First-principles data

Task: estimate the PET-MAD-S 1.6 (machine-learned potential) result for the (112̄0) surface of BaPdP (space group P6̄m2) (10.4 Å film).
Answer: surface energy γ 0.88 J m-2

Task: estimate the HSE06 result for a neutral P interstitial in Ta2Nb6AsP7 (space group Amm2) (32-atom cell, from the pure elements) (remark: doubtful: it includes the strain energy of another functional's geometry).
Answer: E_form 3.01 eV